{"compound": "La2Rh3ZnSi4", "space_group": "P-4m2, #115", "system": "neutral vacancy on the Zn sublattice, periodic cell with 40 atoms", "method": "r2SCAN+SOC", "density of states within about 0.4 eV of the Fermi level [states/eV per atom]": 0.597}
{"compound": "MgPt4Pd4", "space_group": "I4/mmm", "method": "PBEsol", "formation energy [eV per atom]": -0.26}
{"compound": "ordered Ga0.8Al0.2As0.4Sb0.6", "space_group": "Cm, #8", "system": "Si at the Sb position (site 3 of 3), substitution level 1/9", "method": "HSE06", "calculated widest gap near the Fermi level [eV]": 1.013, "calculated gap between filled and empty levels [eV]": 0.000}
{"compound": "Sb2Se2Te", "space_group": "R3m, #160", "system": "Cu at the Sb position (next to 3 Se and 3 Te), substitution level 1/14", "method": "rVV10", "substitution energy [eV]": 1.20}
{"compound": "Ni10Ag2ZnSb3", "space_group": "Pmm2, #25", "system": "dopants close together", "method": "HSE06", "remark": "doubtful: it includes the strain energy of another functional's geometry", "interaction energy of the pair (negative for attraction) [eV]": -0.793}
{"compound": "(0 1 0) PdNiTe surface", "space_group": "Pnma, #62", "system": "5.6 Å slab", "method": "TM", "remark": "doubtful: it includes the strain energy of another functional's geometry", "surface energy [J/m²]": 1.21}
{"compound": "Y2PdAg", "space_group": "P4/mmm", "system": "(110) surface, 19.8 Å film", "method": "r2SCAN", "work function [eV]": 3.23}
{"compound": "MoNiAs", "space_group": "P-62m, #189", "system": "Pb at the As position (3-fold site), substitution level 1/9", "method": "SG4", "remark": "doubtful: it includes the strain energy of another functional's geometry", "substitution energy [eV]": 3.07}
{"compound": "Ca2MgPt4Al3", "space_group": "P-4m2", "system": "neutral Pt vacancy (site 3 of 3), 40-atom cell", "method": "HSE06", "density of states within about 0.4 eV of the Fermi level [states/eV per atom]": 0.345}
{"compound": "Pt2Cu", "space_group": "Cmcm", "system": "(100) surface, 5.6 Å film", "method": "r2SCAN+SOC", "work function [eV]": 5.28}
{"compound": "2H-SiC", "space_group": "P63mc", "system": "V substituting for Si, 1 in 18", "method": "r2SCAN+SOC", "net spin moment of the cell [μB]": 1, "largest spin moment on one atom [μB]": 0.983, "largest orbital moment on one atom, in size [μB]": 0.019}
{"compound": "Ti2AlN", "space_group": "P63/mmc, #194", "system": "Rh at the Al position, x_Rh = 25%", "method": "HSE03", "density of states within about 0.4 eV of the Fermi level [states/eV per atom]": 0.417}